MgVO3 [Cmcm], +1.6% biaxial strain in the (100) plane, other dimensions held; HSE06; calculated bandgap 4.00 eV